PET-MAD-S 1.6+D3(BJ) (machine-learned potential) gives calcium magnesium fluoride (CaMgF4) (space group Cmcm) an energy relative to the Pmn21 structure of -10.38 meV/atom. DFT (PBEsol) gives intermetallic FeIrPtNi (space group P2/m) (constrained to the FeCoPtNi lattice) a magnetic moment of 0.9 μB/atom. DFT (PBE) gives barium strontium zirconium oxide (BaSrZr2O6) (space group Pmm2) a bulk modulus of 141 GPa. PET-MAD-S 1.6+D3(BJ) (machine-learned potential) gives gallium aluminum phosphide (GaAlP2) (space group P3m1) a shear modulus (Hill average) of 49.42 GPa, a Young's modulus (Hill average) of 123.8 GPa, an elastic constant C11 of 154.5 GPa, an elastic constant C12 of 54.80 GPa, an elastic constant C13 of 36.84 GPa and an elastic constant C33 of 183.7 GPa.